Calculated properties

We ran rev-vdW-DF2 on CH3C(CH)O adsorbed on Ir(211) and found that its d$_{min}$(C–Ir), adsorbate C to surface Ir is 2.09 angstrom, its d$_{min}$(O–Ir), adsorbate O to surface Ir is 2.10 angstrom, its length of the C–H bond in the adsorbed state is 1.10 angstrom, its longest C-C bond length in the adsorbate is 1.50 angstrom and its length of the C–O bond in the adsorbed state is 1.28 angstrom.
When CH$_{3}$N(CH)CH$_{2}$ on the mixed aluminum/iridium-terminated IrAl (110) surface is calculated with rev-vdW-DF2, the d$_{min}$(C–Ir), adsorbate C to surface Ir is 1.98 angstrom and the longest C-N bond length in the adsorbate is 1.48 angstrom.